When V on Ti's site in Zn2Ti3O8 (P4332) is calculated with the study of a defect (r2SCAN, against HSE06's band edges), the formation energy of the defect with the Fermi level at mid-gap, under growth conditions that favour it is -0.32 eV and the defect formation energy E_f (most stable site, E_F at mid-gap, growth conditions favoring the defect) is -0.32 eV.